{"formula": "As_Ga near the Al2O3/In0.5Ga0.5As(001) heterointerface on the cation-terminated face", "case": "9.3 Å inside In0.5Ga0.5As from interface 2, where its bottom cation-terminated (001) surface meets Al2O3", "xc": "DFT-r2SCAN", "remark": "one site in one model; shallow levels aren't counted", "equilibrium defect charge state across the full band gap of In0.5Ga0.5As [e]": 1}